{"formula": "ZnGaInO4", "sg": "P2/m", "case": "Ga–vacancy defect pair (Ga(Zn)–V(In)), Ga and Zn ordered in rows, charge -1, spin 1/2, on the In site with 6 O at a mean 2.19 Å, about Cs symmetry, nucleus: In with 6 O at 2.15 to 2.21 Å, 3.83 Å from the atom with the most spin", "xc": "r2SCAN on HSE06 geometries", "remark": "the isotropic part lacks core polarization", "A_iso(¹¹⁵In) [MHz]": -1.45, "anisotropic ¹¹⁵In hyperfine interaction constant b (A∥ = a + 2b) [MHz]": 0.40}
{"formula": "amorphous SiO2 surface with an OH density of 4.1 nm⁻²", "case": "MoO2Cl2 adsorbed on a full inhibitor layer of 1,2,4-triazole (bound by triazole + OH* → C2H2N3* + H2O; 3.4 per nm²), 1.45 nm² periodic slab, gas held at 10 Pa", "xc": "transition-state theory on optB88-vdW//r2SCAN+rVV10", "remark": "not checked against measurements; one patch of a glass that a learned potential made; the slab has a lower form; with estimated vibrations", "log10 θ_mol,eq (fractional, non-reactive) at 400 °C": -6.0}